| formula | symmetry | system | method | remark | V/N [Å³/atom] |
|---|---|---|---|---|---|
| HgZn3SeTe3 | P3m1 | - | PBEsol+D3(BJ) | - | 27.0 |
| cubic Sc6Mg2C | Fm-3m | - | r2SCAN+rVV10 | - | 21.8 |
| rhombohedral PdZr2N | R3m | - | DFT-PBEsol | - | 15.3 |
| monoclinic CaBa3P4As4 | Cm | - | DFT-r2SCAN | doubtful: it relaxed to a cell whose proportions differ from the given one's by over 8% | 26.5 |
| monoclinic In3BN2SbP | Cm | - | DFT-r2SCAN | - | 18.7 |
| Mg2SiSe4 | I-42m | - | DFT-r2SCAN | - | 27.1 |
| Zn3Se2Te | Imm2 | - | WC | - | 24.1 |
| trigonal Ge5Si | P3m1 | -0.8% uniaxial strain along [0001] | DFT-PBEsol | - | 22.1 |
| cubic ordered Na0.75Li0.25H | Pm-3m | - | DFT (LDA) | - | 11.8 |
| trigonal Zn3MgSe2Te2 | P3m1 | -3.6% biaxial strain in the (0001) plane | DFT-PBEsol | - | 24.9 |
| hexagonal ordered Zn0.75Cd0.25S | P63mc | - | r2SCAN+D3(BJ)-ATM | - | 20.7 |
| rhombohedral SnIn2ZnO6 | R3 | -1.2% uniaxial strain along [0001] | MACE-MPA-0 (machine-learned potential) | - | 12.4 |